Simulation summary

SiO2 in non-crystalline form, one HF molecule by r2SCAN+rVV10 (remark: not checked against measurements; a learned potential made the glass; in some cells a lower path may be missing, or one of the path's saddles is unconfirmed, so the barrier may be too low) => barrier to permeation (highest point of the easiest path through the glass, relative to the free gas, median over 5 cells) -0.03 eV, barrier to permeation with zero-point energy (highest point of the easiest path through the glass, relative to the free gas, median over 5 cells) 0.05 eV, barrier to diffusion (highest point of the easiest path through the glass, relative to the lowest site, median over 5 cells) 0.47 eV, barrier to diffusion with zero-point energy (highest point of the easiest path through the glass, relative to the lowest site, median over 5 cells) 0.47 eV
cubic SrTiO3 (Pm-3m), Sb on Ti's site, with the pure elements as reservoirs by hybrid DFT (HSE06) (remark: a hybrid suits this metal reservoir poorly; not checked against measurements) => formation energy with Fermi level in mid gap 4.86 eV, most stable charge with Fermi level in mid gap 1 e, formation energy with Fermi level at valence band top (charge +1) 3.20 eV
Σ5 (310)[001] symmetric tilt CSL boundary in L1₂ Al3Sc with Sc substituted by Ti, substitutional at a Sc site 1.9 Å from the GB plane, one solute per 1.06 nm² by DFT (r2SCAN) (remark: not checked against measurements) => segregation energy from a substitutional site in bulk Al3Sc (negative if bound) -0.07 eV
Cu (No. 225), (3 -1 1)-oriented surface, vicinal to (100), no surface reconstruction by r2SCAN+rVV10 on rescaled PBEsol geometries (remark: not checked against measurements) => surface energy 2.11 J/m²
wurtzite-structure AlN containing 8.33 at.% calcium and 8.33 at.% hafnium relative to total cations, (0001) film, +2% biaxial strain, one Al40Ca4Hf4N48 SQS by DFT (r2SCAN) (remark: the same calculation in r2SCAN+rVV10 missed its lab check) => electromechanical coupling kt² 15.8 %
amorphous HfO2 with 6.7 OH per nm², reaction C3H9OSi* + H2O → C3H10OSi + OH* at a full inhibitor layer of methoxytrimethylsilane (bound by SiMe3(OMe) + H* → SiC3H9* + CH4O; 2.5 per nm²), 1.19 nm² cell by rev-vdW-DF2//r2SCAN+rVV10 (remark: r2SCAN+rVV10 missed its lab check on layers' densities and losses; one patch of a glass that a learned potential made) => activation barrier (from the adsorbed state) 0.99 eV, transition-state energy (relative to the separated reactants) 0.14 eV, reaction energy (from the separated reactants to the adsorbed products) -0.17 eV, reaction energy (from the separated reactants to the separated products) 0.45 eV, desorption energy of the gaseous product 0.61 eV
the reaction CH3CO* → CH2CO* + H* on Ir(211) by RPBE//rev-vdW-DF2 => activation barrier from the adsorbed reactant 1.13 eV
N on O's site in amorphous InGaZnO4, at an O site originally bonded to Ga at 1.81 Å, Zn at 2.00 Å, In at 2.10 Å, Fermi level at the conduction band minimum, against ½N2 and ½O2 by HISS (remark: a learned potential made the glass; not checked against measurements, and a related check on crystals missed; a single hole may be bound too weakly; one site in one model) => formation energy (charge 0) 4.93 eV
bond-breaking step that turns adsorbed Rh(C2H5)Cl2 into adsorbed Rh(C2H4)Cl2 plus hydrogen adatom on Al/Rh-terminated RhAl(110) by harmonic transition-state theory on RPBE//rev-vdW-DF2 => log10 of the forward rate constant in s⁻¹ (200 °C) 2.6, log10 of the forward rate constant in s⁻¹ (300 °C) 4.5, log10 of the forward rate constant in s⁻¹ (400 °C) 5.8, log10 of the backward rate constant in s⁻¹ (300 °C, per site at unit coverages) 3.7
surface reaction CH3C(C)CHC(CH3)CHO(ads) + O(ads) → CH3C(C)CHC(CH3)CO(ads) + OH(ads) on Ru(0001) by harmonic transition-state theory on RPBE//rev-vdW-DF2 (remark: a lower path, on which other bonds change too, may exist) => log10 of the forward rate constant in s⁻¹ (200 °C, per site at unit coverages) -1.6, log10 of the forward rate constant in s⁻¹ (300 °C, per site at unit coverages) 1.0, log10 of the forward rate constant in s⁻¹ (400 °C, per site at unit coverages) 2.9, log10 of the backward rate constant in s⁻¹ (300 °C, per site at unit coverages) 0.0
sixfold-coordinated site on GaF3(01-12), reaction Ga* + 3 F* + Hhfac(g) → Ga vacancy + GaF2(hfac)(g) + HF(g) at a top Ga atom (originally bonded to 6 F), A = 2.01 nm² per surface cell by RPBE//r2SCAN+rVV10 (remark: r2SCAN+rVV10 missed its lab check on which materials etch) => overall reaction energy per atom removed 1.56 eV
Mo(110) (one adatom), reaction Mo* + CO(g) → Mo(CO)(g) at the added Mo atom (originally bonded to 4 Mo), A = 1.75 nm² per surface cell by r2SCAN+rVV10 (remark: not checked against measurements) => overall reaction energy per atom removed 4.35 eV